| Compound | Space group | Case | Functional | Remark | Result |
|---|---|---|---|---|---|
| Hg4Se2TeS | P3m1, no. 156 | (1,1) superlattice | MACE-MPA-0 (machine-learned potential) | - | arithmetic mean of the Voigt and Reuss shear moduli 13.26 GPa; aggregate Young's modulus Y (VRH) 35.77 GPa; elastic stiffness c11 58.16 GPa; elastic stiffness c12 33.61 GPa; elastic stiffness c13 26.36 GPa; elastic stiffness c33 65.19 GPa |
| Ti2CoCu | P4/nmm | - | BLYP | - | net spin moment 0.27 μB/atom |
| CrFeCN | P3m1, no. 156 | (2,2) superlattice | PBE | - | volume per atom 9.7 Å^3/atom |
| Ga2AlInSb4 | Pmm2, no. 25 | (1,1) superlattice | PBE | doubtful | elastic-constant Debye temperature TD 218.4 K |